| crystal | symmetry | system | method | remark | result |
|---|---|---|---|---|---|
| rhombohedral SnGe14Si | R3m | neutral H interstitial (H(i)), 48-atom simulation cell | r²SCAN | - | largest displacement magnitude among host-lattice atoms 0.532 Å |
| KBrF6 | R-3m | - | GGA-PBEsol | - | atomic volume 16 A^3/atom |
| monoclinic SnMg4Se2STe2 | Pm | - | HSE | - | median optical excitation energy 4.563 eV |
| rhombohedral CuSr2Si | R3m | substitutional Na on the Sr site (Na(Sr)) (site 2 of 2), 1 of 26 replaced | GGA-PBEsol | - | substitutional energy 0.9 eV |
| tetragonal Al3GaZn4Y2 | P-4m2 | neutral Ga-on-Al antisite (Ga(Al)) (4-fold site), relative to the pure elements, supercell of 30 atoms | r²SCAN | - | defect formation energy 0.0 eV |
| cubic YNaCs2Cl6 | Fm-3m | substitutional S on the Cl site (S(Cl)), 1 of 24 replaced | r²SCAN | doubtful | maximum site-projected spin moment 0.715 μ_B |
| LN-type SnZnO3 | - | substitutional Be on the Zn site (Be(Zn)), 1 of 8 replaced | r²SCAN | - | a-axis lattice constant 5.224 Å; unit-cell parameter c 14.11 Å; average distance from the dopant site to its 3 nearest neighbors 1.621 Å; relative change in mean atomic volume -1.065 % |
| AgCuZn2 | I-4m2 | (100) surface, 7.4 Å film | GGA-PBEsol | - | E_surf 1.3 J/m2 |
| orthorhombic ZnHgTe2 | Pmn2_1 | substitutional Sb on the Te site (Sb(Te)) (next to 3 Hg and 1 Zn), 1 of 16 replaced | HSE | - | calculated max. energy gap near E_F 0.735 eV; calculated gap between the highest occupied and lowest unoccupied levels 0.000 eV |
| BaCaCdPAs | Cmc21 | (100) surface, 8.7 Å film | SCAN | - | VBM depth below vacuum 3.8 eV |
| D019 Ir3Mo | - | substitutional Co on the Ir site (Co(Ir)), 1 of 18 replaced | SevenNet-0 (machine-learned potential) | - | substitutional energy 0.6 eV |
| Rb2Al2Se3S | P1 | - | HSE12s | - | median optical excitation energy 7.543 eV |
| chalcopyrite SnCdAs2 | - | substitutional Gd on the Cd site (Gd(Cd)), 1 of 8 replaced | PBEsol+U+SOC | doubtful | net spin magnetization integrated over the cell 7.077 μ_B; maximum site-projected spin moment 6.885 μ_B; highest atom-resolved orbital moment m_L in absolute value 0.001 μ_B |
| orthorhombic Mo5B3 | Fmmm | substitutional S on the B site (S(B)) (10-fold site), 1 of 12 replaced | MACE-MPA-0 (machine-learned potential) | - | substitutional energy 0.3 eV |
| tetragonal Ag4Au4Pd | I4/mmm | (100) surface plane, film thickness 8.6 Å | EAM (force field) | - | E_surf 1.2 J/m2 |
| monoclinic Sn2S2SeTe | Pm | two-dimensional (2D) nanosheet, 2-layer stack | PBEsol+D3(BJ) | - | average DOS within approximately ±0.2 eV of the Fermi level 0.155 states/eV per atom |
| CrCo5Ga4 | P4/mmm | (101) surface, 8.3 Å film | GGA-PBEsol | - | average DOS within approximately ±0.2 eV of the Fermi level 0.835 states/eV per atom; near-E_F spin polarization 16.97 %; maximum site-projected spin moment 1.319 μ_B |
| M'-TaLuO4 | P2/c | substitutional Y on the Lu site (Y(Lu)), 1 of 4 replaced | WC | - | calculated max. energy gap near E_F 4.028 eV; calculated gap between the highest occupied and lowest unoccupied levels 4.028 eV |
| Zn2ZrY | - | (110) surface slab, ≈7-Å-thick layer, indices in the ordered crystal's lattice basis | vdW-DF3-opt1 | - | average DOS within approximately ±0.2 eV of the Fermi level 1.164 states/eV per atom |
| tetragonal Ru2LaSb2 | P4/nmm | neutral vacant Ru site (Va(Ru)) (5-fold site), 30-atom simulation cell | r²SCAN | - | average nearest-neighbor outward relaxation at the defect site -0.007 Å; largest displacement magnitude among host-lattice atoms 0.057 Å |
| ZrSn3Se8 | P2/m | - | rVV10 | doubtful: it relaxed to a cell whose proportions differ from the given one's by over 8% | average DOS within approximately ±0.4 eV of the Fermi level 0.338 states/eV per atom; G_H 14.49 GPa; E_Hill 38.06 GPa; Voigt-Reuss-Hill Poisson ratio ν_VRH 0.313 |
| MgCdZnSe3 | P63mc | - | GGA-PBEsol | - | orientationally averaged effective hole mass (harmonic average) 0.314 m_0; G_H 17.36 GPa; E_Hill 46.96 GPa; elastic constant C11 76.71 GPa; elastic constant C12 43.08 GPa |
| Y2Fe3Al | P63/mmc | neutral H interstitial, 36-atom cell | GGA-PBEsol | - | average DOS within approximately ±0.4 eV of the Fermi level 0.929 states/eV per atom; near-E_F spin polarization -27.88 %; net spin magnetization integrated over the cell 22.96 μ_B |
| BaAu6Ge | R-3m | (11-20) surface, 10.2 Å film | HSE | doubtful: it includes the strain energy of another functional's geometry | E_surf 0.7 J/m2 |